Formula, Space group, Theory, Calculated E_gap [eV]
La12Mn3Al4Se28, P1, HSE06 hybrid DFT, 0.65
BaGeV2O8, C2/m, HSE06 hybrid DFT, 4.67
Ca2Ni2Ag, Immm, r2SCAN meta-GGA, 0.00
C14H15BrClN3O3, P-1, HSE06 hybrid DFT, 1.80
CsBaMoF6, Imma, HSE06 hybrid DFT, 3.66
MgAlIO6, P-31c, HSE06 hybrid DFT, 4.72
Co3RhPt4, Pmma, HSE06 hybrid DFT, 0.00
Sr2Pd3In2, C2/m, r2SCAN meta-GGA, 0.00
Na2BaMn(PO4)2, P-3m1, HSE06 hybrid DFT, 5.42
Li3FeH7, Cm, HSE06 hybrid DFT, 4.41
Tl5AuCl4, I4/m, HSE06 hybrid DFT, 0.89
NiTa8C4S8, R-3m, HSE06 hybrid DFT, 0.00